gaseous ZrCl3Br (name: bromotrichlorozirconium) was studied in binary-encounter-Bethe (BEB) theory on Hartree-Fock orbitals with an ωB97M-V threshold (remark: not checked against measurements; Hartree-Fock's electronic state may differ from DFT's), where its maximum total ionisation cross section by electron impact equals 16.1 Å² and its peak position of the electron-impact ionization cross section equals 70 eV.

Within ωB97M-V//ωB97X-D3(BJ), the dissociation of GeCl3(NCO)⁻ into GeCl2(NCO) and Cl⁻ in the gas phase (remark: not checked against measurements) is found to have a ΔE of dissociation at 0 K of 2.20 eV.

A Ge vacancy in α-quartz germanium dioxide in P3121, trigonal (charge 0, atom: O with 2 Ge at 1.72 to 1.73 Å, 2.5 Å from the defect) was studied in HSE06 ΔSCF on r²SCAN geometries (remark: such values missed their lab check), where its O 1s binding energy shift with respect to the pristine bulk equals -0.33 eV.

Within HSE06 on r²SCAN geometries, a Ga atom (bonded to 4 O; 3.49 Å from the defect) at an O vacancy holding two H (charge +2; as one H on metal and a hydroxyl; the missing O was bonded to 1 In, 1 Ga and 1 Zn; nearest metals In at 2.0 Å, Ga at 2.0 Å, Zn at 2.5 Å, Zn at 2.9 Å and Ga at 2.9 Å) in amorphous InGaZnO4 cooled from the melt at 3 K/ps (remark: such values missed their lab check; a learned potential made the glass; the sign means little, as η is near 1) is found to have a quadrupole interaction constant C_Q of the ⁷¹Ga nucleus of -17.5 MHz.

gaseous ReO (name: rhenium monoxide) was studied in binary-encounter-Bethe (BEB) theory on Hartree-Fock orbitals with an ωB97M-V threshold (remark: not checked against measurements; Hartree-Fock's electronic state may differ from DFT's; a ground state's spin is unsure; lacks the spin-orbit correction), where its maximum total ionisation cross section by electron impact equals 6.34 Å² and its peak position of the electron-impact ionization cross section equals 73 eV.

Within ωB97M-V//ωB97X-D3(BJ), gaseous GaCl(NSi2H6) (name: chloro(disilylamido)gallium) (remark: not checked against measurements) is found to have an adiabatic EA of 2.98 eV.

the reaction CH3NH* → CH3N* + H* on Ru(0001) was studied in RPBE//rev-vdW-DF2, where its forward activation barrier from the adsorbed reactant equals 0.66 eV.

Within HSE06 on r²SCAN geometries, an O atom (neighbours Ga at 1.90 Å (which has 4 O), Ga at 1.91 Å (3 O), Ga at 1.94 Å (4 O); 2.68 Å from the defect) at an O vacancy holding one H (charge 0; as H on metal; the missing O was bonded to 2 Ga and 1 Zn; nearest metals Zn at 1.9 Å, Ga at 2.0 Å, Ga at 2.5 Å, Ga at 2.7 Å and Ga at 3.2 Å) in amorphous Ga-Zn oxide (Ga:Zn = 2:1) (remark: a learned potential made the glass; this form is never the stable one in HSE06) is found to have a s contribution to the local spin moment in the PAW sphere of 0.008 electrons and a p-electron spin moment of the atom within its PAW sphere of 0.067 electrons.